DFT results

| formula | symmetry | system | functional | remark | result |
|---|---|---|---|---|---|
| diamond cubic silicon | Fd-3m | Rh interstitial, ground-state configuration in each charge state | DD-r2SCAN | - | isotropic principal value of the elastic dipole (positive if it expands the crystal) (charge +1, Fermi level at the valence band top) 2.9 eV |
| CsCl-type ruthenium aluminide | - | P-on-Al substitution | RPBE | not checked against measurements | isotropic principal value of the elastic dipole (positive if it expands the crystal) -4.0 eV |
| rock-salt zirconium nitride | - | B-on-N substitution | r2SCAN | not checked against measurements | isotropic principal value of the elastic dipole (positive if it expands the crystal) 8.0 eV |
| germanium-I | - | Ga interstitial, at the global minimum of its migration energy profile | PBEsol | the same calculation in r2SCAN missed its lab check | isotropic principal value of the elastic dipole (positive if it expands the crystal) (charge +1, Fermi level at the valence band top) 9.4 eV |
| fcc iridium | Fm-3m | substitutional Li | r2SCAN | the same calculation in PBEsol missed its lab check | isotropic principal value of the elastic dipole (positive if it expands the crystal) -6.2 eV |